According to detailed balance with unit sticking on r2SCAN+rVV10//rev-vdW-DF2, cyclic CH$_{2}$CH$_{2}$CH$_{2}$CH$_{2}$CHCH adsorbed on the Mo(321) surface (remark: the same calculation in rev-vdW-DF2 missed its lab check on binding energies) has a log10 of the desorption rate constant in s⁻¹ (200 °C) of -6.1, a log10 of the desorption rate constant in s⁻¹ (300 °C) of -2.0 and a log10 of the desorption rate constant in s⁻¹ (400 °C) of 0.9. According to scalar-relativistic CCSD(T), a neutral Ar atom interacting with a neutral Hg atom in vacuum (lowest electronic state found, relative to the separate atoms) (remark: not checked against measurements) has an interaction energy (2.8 Å apart) of 0.367 eV, an interaction energy (3 Å apart) of 0.178 eV, an interaction energy (3.25 Å apart) of 0.059 eV and an interaction energy (3.5 Å apart) of 0.008 eV. According to B2GP-PLYP-D3(BJ)//ωB97X-D3(BJ), the gas-phase dissociative ionization e⁻ + PbMe4 → PbMe3 + CH3⁺ + 2 e⁻ (remark: not checked against measurements) has a thermochemical threshold energy at 0 K of 12.16 eV. At the r2SCAN+rVV10 on rescaled PBEsol geometries level, the [001] step on the (110) surface of WSi$_{2}$ (C11b structure, unreconstructed, one layer high, from the vicinal (530) surface with terraces 9.1 Å wide) (remark: such dipoles came out smaller than the few measured ones) shows a step dipole moment per period (positive if it lowers the work function) of -0.676 D. At the DFT (r2SCAN) level, an O atom (neighbours Ga at 1.83 Å (which has 3 O), Ga at 2.01 Å (5 O), Ga at 2.01 Å (5 O); 2.84 Å from the defect) at an O vacancy (charge +1; the missing O was bonded to 1 Ga and 2 Zn; nearest metals Ga at 1.6 Å, Zn at 1.8 Å, Zn at 2.3 Å, Ga at 3.1 Å and Ga at 3.5 Å) in a-GaZnO (Ga:Zn = 1:1) (remark: not checked against measurements; a learned potential made the glass; this form is never the stable one in HSE06) shows an isotropic ¹⁷O hyperfine coupling of -24.6 MHz, a principal ¹⁷O hyperfine value (smallest in size) of -14.6 MHz, a principal ¹⁷O hyperfine value (middle in size) of -15.0 MHz and a principal ¹⁷O hyperfine value (largest in size) of -44.1 MHz. At the r2SCAN on HSE06 geometries level, a Ga monovacancy next to In-site W in InGaZnO$_{4}$ (P2/m, no. 10) (Ga and Zn ordered in rows, charge +1, spin 1/2, on the In site with 6 O at a mean 2.19 Å, about C1 symmetry, nucleus: O with 2 Zn at 1.96 to 1.97 Å and 1 Ga at 2.15 Å, with the most spin) (remark: not fully relaxed) shows a quadrupole coupling eQVzz/h of ¹⁷O of -12.1 MHz and a net spin on the atom (in its Voronoi cell) of 0.767 electrons. According to DD-PBE0 on HSE06 geometries, Si-site Sc in alpha-quartz SiO$_{2}$ (P3$_{2}$21, no. 154) (charge +1, spin 1, about C1 symmetry, nucleus: O with 2 Si at 1.62 Å, 5.2 Å from the atom with the most spin) (remark: a lower, rearranged state exists) has an isotropic ¹⁷O hyperfine coupling a of -3.48 MHz, an axial ¹⁷O hyperfine coupling b (A∥ = a + 2b) of -7.57 MHz, a quadrupole coupling eQVzz/h of ¹⁷O of -5.13 MHz and a net spin on the atom (in its Voronoi cell) of 0.077 electrons. At the rev-vdW-DF2 level, an Pt(100) substrate with a pseudomorphic V coating (remark: the same calculation in r2SCAN+rVV10 missed its lab check on wetting) shows an energy per atom to add monolayer 1 from the unstrained bulk metal (negative if it wets) of -0.08 eV, a change in surface energy from the first monolayer, against the bulk metal of -0.17 J/m² and an energy per atom to bury the first monolayer under the substrate's top layer of -1.79 eV. According to HSE06 on r2SCAN+rVV10 geometries, a free-standing (001) slab of polar orthorhombic (Pca21) ZrO$_{2}$ with 3 cation layers (polar axis c, with 1 × (F⁻ added on the positive face and O replaced by F on the negative face) per 27 Å² cell) (remark: not checked against measurements; the k-mesh can miss a band edge) has an ionisation energy (polarization's positive face) of 6.68 eV, an ionisation energy (polarization's negative face) of 8.11 eV, an electron affinity (polarization's positive face) of 2.17 eV, an electron affinity (polarization's negative face) of 3.60 eV and a computed band gap (counting any surface states) of 4.51 eV. At the RPBE//r2SCAN+rVV10 level, the etch step (*N)2SiF2 + H(g) → (*N)SiF2• + *NH (H• breaking the Si-N back bond, from the N side; once the site has reacted with 1 HF; the site also has a dative bond to *NH2) on β-Si3N4(0001) with 6.0 NH2 and 6.0 NH per nm² (1.50 nm² cell) (remark: not checked against measurements) shows an adsorption energy before reaction (negative if bound) of 0.22 eV and a reaction energy (from the separated reactants to the product, at the best site found) of -0.69 eV. According to HSE06-D3(BJ)//r2SCAN+rVV10 with a ωB97M-V cluster correction, the reaction H(g) + Cl* → HCl(g) (abstraction by a radical) at a surface Si atom on Cl-terminated Si(001)-(2×1) under −1.5% biaxial strain (2.29 nm² cell) (remark: r2SCAN+rVV10 missed its lab check on barriers) has an activation barrier (from the adsorbed state) of 0.51 eV, a transition-state energy (relative to the separated reactants) of 0.53 eV, a reverse barrier (from the adsorbed products) of 1.06 eV and an overall barrier (largest rise from any state to a later one, desorption included) of 0.53 eV. At the RPBE on r2SCAN geometries level, an excess Rh atom in non-crystalline Ti$_{35}$Al$_{15}$N$_{50}$ (relaxed from the largest voids, mean over sites) (remark: not checked against measurements; a learned potential made the glass) shows a solution energy (against bulk Rh) of 0.88 eV.